| Formula | Symmetry | Theory | Density of states within about 0.2 eV of the Fermi level [states/eV per atom] | Mean Fermi velocity [10⁵ m/s] |
|---|---|---|---|---|
| AuSn$_2$Sb | R-3m | HISS | 0.336 | 12.02 |